When Ir(EtCp)(cod) adsorbed on Ir(211) precovered with 7.7 O per nm² (1.82 nm² cell, cod: 1,5-cyclooctadiene) is calculated with rev-vdW-DF2 (remark: this method missed its lab check on clean surfaces; an adsorbate's ring lies on the surface, and has nearly left its metal; it binds differently on the clean surface), the shift in adsorption energy vs. the clean surface (positive if weaker) is 2.02 eV.

We ran optB88-vdW//rev-vdW-DF2 on SiH3CH3 adsorbed on Si-terminated tetragonal MoSi2(112) precovered with 3.6 (Cp) per nm² (slab cell with a surface area of 1.65 nm²) (remark: the same calculation in rev-vdW-DF2 missed its lab check on clean surfaces; the search may have missed a lower arrangement of the layer; the clean surface's cell may differ in width) and found that its shift in adsorption energy vs. the clean surface (positive if weaker) is -0.03 eV.

We ran r²SCAN+rVV10//rev-vdW-DF2 on atomic Cl adsorbed on Ni/Si-terminated NiSi(111) precovered with 1.9 Me-amd per nm² (1.54 nm² cell, Me-amd: N,N'-dimethylacetamidinate) (remark: the same calculation in rev-vdW-DF2 missed its lab check on clean surfaces; the layer rearranges into a higher form than its reference, and a lower one may exist; the search may have missed a lower arrangement of the layer; the clean surface's cell may differ in width) and found that its shift in adsorption energy vs. the clean surface (positive if weaker) is 0.27 eV.

When H(ads) on Rh(211) with 1.7 C5H4Et(ads) per nm² already present (slab cell with a surface area of 1.78 nm²) is calculated with RPBE//rev-vdW-DF2 (remark: the same calculation in rev-vdW-DF2 missed its lab check on clean surfaces; the clean surface's cell may differ in width), the shift in adsorption energy vs. the clean surface (positive if weaker) is 0.09 eV.

We ran RPBE//rev-vdW-DF2 on Ru(dmbd)(CO)3 adsorbed on Al-terminated RuAl(100) precovered with 1.2 dmbd per nm² (1.61 nm² cell, dmbd: 2,3-dimethylbutadiene) (remark: the same calculation in rev-vdW-DF2 missed its lab check on clean surfaces; it binds differently on the clean surface) and found that its shift in adsorption energy vs. the clean surface (positive if weaker) is -0.02 eV.

When SiH3CH3 adsorbed on Si-terminated CoSi2(111) precovered with 5.4 Co per nm² (1.12 nm² cell) is calculated with r²SCAN+rVV10//rev-vdW-DF2 (remark: the same calculation in rev-vdW-DF2 missed its lab check on clean surfaces; may include the slab's own magnetism; an adsorbed state may be short-lived; it may split as it lands; it binds differently on the clean surface), the shift in adsorption energy vs. the clean surface (positive if weaker) is -1.46 eV.

When COOH adsorbed on the (10-15) face of ruthenium with an existing adlayer of 1.8 acac/nm² (1.69 nm² cell, acac: acetylacetonate) is calculated with optB88-vdW//rev-vdW-DF2 (remark: the same calculation in rev-vdW-DF2 missed its lab check on clean surfaces; the clean surface's cell may differ in width), the shift in adsorption energy vs. the clean surface (positive if weaker) is -0.33 eV.

When O(ads) on Mo(321) predosed with O to 10.8 atoms per nm² (slab cell with a surface area of 1.67 nm²) is calculated with r²SCAN+rVV10//rev-vdW-DF2 (remark: the same calculation in rev-vdW-DF2 missed its lab check on clean surfaces; the clean surface's cell may differ in width), the shift in adsorption energy vs. the clean surface (positive if weaker) is 0.66 eV.

When SiHCl3 on the Ni-terminated (100) surface of δ-Ni2Si (axes b < a < c) bearing 5.7 Cl atoms per nm² (slab cell with a surface area of 1.05 nm²) is calculated with rev-vdW-DF2 (remark: this method missed its lab check on clean surfaces; an adsorbed state may be short-lived; it may split as it lands), the shift in adsorption energy vs. the clean surface (positive if weaker) is 0.65 eV.

When the MoO2Cl2 adsorbate on the Si termination of Mo3Si(110) with an existing CH3 adlayer (7.4 CH3 nm⁻²) (slab cell with a surface area of 1.35 nm²) is calculated with optB88-vdW//rev-vdW-DF2 (remark: the same calculation in rev-vdW-DF2 missed its lab check on clean surfaces; the surface itself rearranges; the layer rearranges into a higher form than its reference, and a lower one may exist; it may split as it lands; the layer has a lower arrangement that the search missed), the shift in adsorption energy vs. the clean surface (positive if weaker) is 1.68 eV.

We ran RPBE//rev-vdW-DF2 on WCl6 adsorbed on Si-terminated tetragonal WSi2(112) precovered with 3.2 N(CH3)2 per nm² (1.24 nm² cell) (remark: the same calculation in rev-vdW-DF2 missed its lab check on clean surfaces; it may split as it lands; an adsorbed state may be short-lived) and found that its shift in adsorption energy vs. the clean surface (positive if weaker) is 1.13 eV.

We ran RPBE//rev-vdW-DF2 on the SiH3SiHSiH3 adsorbate on the Si termination of NbSi2(10-12) with an existing CH3O adlayer (7.8 CH3O nm⁻²) (slab cell with a surface area of 1.53 nm²) (remark: the same calculation in rev-vdW-DF2 missed its lab check on clean surfaces; the surface itself rearranges; the layer rearranges into a higher form than its reference, and a lower one may exist; an adsorbed state may be short-lived) and found that its shift in adsorption energy vs. the clean surface (positive if weaker) is 3.12 eV.

When SiH3SiH2SiH2* on Si-terminated IrSi(011) (b < a < c) at a preadsorbed F coverage of 5.1 nm⁻² (slab cell with a surface area of 1.57 nm²) is calculated with r²SCAN+rVV10//rev-vdW-DF2 (remark: the same calculation in rev-vdW-DF2 missed its lab check on clean surfaces; an adsorbate has partly split; an adsorbed state may be short-lived), the shift in adsorption energy vs. the clean surface (positive if weaker) is 0.66 eV.

We ran rev-vdW-DF2 on Al(CH3)3 on Al/Ni-terminated NiAl(110) with 3.0 Me-amd nm⁻² preadsorbed (1.64 nm² cell, Me-amd: N,N'-dimethylacetamidinate) (remark: this method missed its lab check on clean surfaces; the clean surface's cell may differ in width; it binds differently on the clean surface) and found that its shift in adsorption energy vs. the clean surface (positive if weaker) is 0.47 eV.

We ran r²SCAN+rVV10//rev-vdW-DF2 on TaCl5 on the Al-terminated (110) surface of Al3Ta precovered with 7.2 Cl/nm² (slab cell with a surface area of 1.4 nm²) (remark: the same calculation in rev-vdW-DF2 missed its lab check on clean surfaces; the surface itself rearranges; the layer rearranges into a lower form than its reference; may include a further rebuilding of the surface; it binds differently on the clean surface) and found that its shift in adsorption energy vs. the clean surface (positive if weaker) is 1.87 eV.

We ran r²SCAN+rVV10//rev-vdW-DF2 on AlH(CH3)2 adsorbed on the Al/Sc-terminated (111) surface of Al3Sc at an acetylacetonate precoverage of 2.5 nm⁻² (2.03 nm² cell, acac: acetylacetonate) (remark: the same calculation in rev-vdW-DF2 missed its lab check on clean surfaces; an adsorbed state may be short-lived; the clean surface's cell may differ in width) and found that its shift in adsorption energy vs. the clean surface (positive if weaker) is 0.54 eV.